Computed values

* CuO₃Sn₂ [P4mm], +1.5% uniaxial strain along [110], other dimensions held: OFR2 density of states within about 0.4 eV of the Fermi energy 0.278 states/eV per atom
* Pt₄V [C2/m], on the lattice of VAu4: HSE06 density of states within about 0.4 eV of the Fermi energy 0.907 states/eV per atom
* Bi₂MgMn₄Pd₈Zn [C2/m]: PBEsol density of states within about 0.4 eV of the Fermi energy 0.440 states/eV per atom, spin polarization near EF -12.79 %, Hill-averaged shear modulus GH 25.92 GPa, VRH-averaged elastic modulus E 72.83 GPa, maximum site-projected spin moment 3.956 μB, Voigt-Reuss-Hill Poisson ratio ν_VRH 0.405
* Ta3MoSe8 [Imm2]: rev-vdW-DF2 density of states within about 0.4 eV of the Fermi energy 0.613 states/eV per atom
* AlIn₄Mg₂Sn₄Zn [I222]: r²SCAN (remark: doubtful) density of states within about 0.4 eV of the Fermi energy 0.335 states/eV per atom
* CdMgY₆Zn₄ [P4/mmm]: r²SCAN density of states within about 0.4 eV of the Fermi energy 0.780 states/eV per atom, Hill-averaged shear modulus GH 32.78 GPa, VRH-averaged elastic modulus E 82.96 GPa, elastic modulus C11 92.26 GPa, elastic modulus C12 38.38 GPa, elastic modulus C13 48.74 GPa
* AuPd₅Sn₃ [P6₃/mcm], at 5 GPa: r²SCAN density of states within about 0.4 eV of the Fermi energy 0.303 states/eV per atom
* O₆Ru₂V [P4̄2₁m]: r²SCAN density of states within about 0.4 eV of the Fermi energy 0.476 states/eV per atom